{"formula": "non-crystalline SiO2 bearing 4.1 surface OH groups per nm²", "case": "reaction (O)2Zr(C5H5)(NMe2)* + H2O → (O)2Zr(C5H5)(OH)* + HNMe2 (co-reactant's ligand exchange; following O-H* + ZrCp(NMe2)3 → O-Zr(C5H5)(NMe2)2* + HNMe2 and then O-H* + O-Zr(C5H5)(NMe2)2* → (O)2Zr(C5H5)(NMe2)* + HNMe2; the grafted Zr is bonded to two O of the surface), slab area 1.45 nm² per cell", "xc": "HSE06-D3(BJ)//r²SCAN+rVV10 with a ωB97M-V cluster correction", "remark": "r2SCAN+rVV10 missed its lab check on barriers; a higher saddle may lie on the way; one patch of a glass that a learned potential made; the reference surface relaxed to a lower form", "ΔE‡ relative to the adsorbed reactants [eV]": 0.60, "barrier height measured from the separated reactants [eV]": -0.04, "transition-state energy relative to the adsorbed products [eV]": 1.08, "overall ΔE‡ including the desorption step (greatest rise from any state to any that follows it) [eV]": 0.74}
{"formula": "Ge(111):H (1 H per top Ge)", "case": "etch step (*Ge)GeH3 + HF(g) + H2O(g) → *GeH + GeH3F(g) + H2O(g) (HF breaking the last Ge-Ge back bond, with H2O as the proton's relay), supercell cross-section 1.25 nm²", "xc": "HSE06-D3(BJ)//r²SCAN+rVV10", "remark": "r2SCAN+rVV10 missed its lab check on barriers", "reaction barrier measured from the adsorbed initial state [eV]": 1.69, "energy of the transition state with respect to the infinitely separated reactants [eV]": 1.00, "transition-state energy relative to the adsorbed products [eV]": 1.25}
{"formula": "β-Si3N4(0001) with 6.0 NH2 and 6.0 NH per nm²", "case": "reaction N-H* + YCp3 → N-Y(C5H5)2* + CpH (first ligand exchange), 1.50 nm² cell", "xc": "HSE06-D3(BJ)//r²SCAN+rVV10 with a ωB97M-V cluster correction", "remark": "r2SCAN+rVV10 missed its lab check on barriers", "ΔE‡ relative to the adsorbed reactants [eV]": 1.95, "barrier height measured from the separated reactants [eV]": 0.77, "transition-state energy relative to the adsorbed products [eV]": 0.88, "overall ΔE‡ including the desorption step (greatest rise from any state to any that follows it) [eV]": 1.95}
{"formula": "monoclinic HfO2(-111) with hydroxyl coverages of 2.3 OH/nm² (terminal) and 2.3 OH/nm² (bridging)", "case": "reaction O-GaEt2* + H2O → O-GaEt(OH)* + C2H6 (co-reactant's ligand exchange; following O-H* + GaEt3 → O-GaEt2* + C2H6; the grafted Ga is bonded to one O and one OH of the surface), periodic surface cell, 1.31 nm²", "xc": "RPBE//r²SCAN+rVV10", "remark": "r2SCAN+rVV10 missed its lab check on barriers; a higher saddle may lie on the way; the barrier may be largely the molecule's release from another site; the saddle covers only a later part of the step", "activation energy with respect to the adsorbed reactant [eV]": 0.94, "ETS − E(separated reactants) [eV]": 0.29}
{"formula": "Si(100)-(2×1), with one H on each dimer atom", "case": "reaction Si-H* + Ta(OEt)5 → Si-Ta(OEt)4* + EtOH (ligand exchange on a hydrogen-ended surface), 1.18 nm² cell", "xc": "HSE06-D3(BJ)//r²SCAN+rVV10", "remark": "not checked against measurements; crowded by its periodic images", "ΔE‡ relative to the adsorbed reactants [eV]": 1.02, "barrier height measured from the separated reactants [eV]": 0.04, "transition-state energy relative to the adsorbed products [eV]": 0.49}